Task: estimate the r²SCAN result for ZnMnY$_{2}$C (#123).
Answer: free-carrier plasma frequency 3.05 eV, Fermi velocity v$_{F}$ (rms) 3.43 ×10⁵ m/s, resistivity–mean free path product (ρλ) 20.8 ×10⁻¹⁶ Ω m², lowest Drude plasma frequency 2.74 eV, Drude plasma energy (maximum over directions) 3.19 eV and product of bulk resistivity and mean free path (ρ$_{0λ}$) along the optimal axis 19.4 ×10⁻¹⁶ Ω m²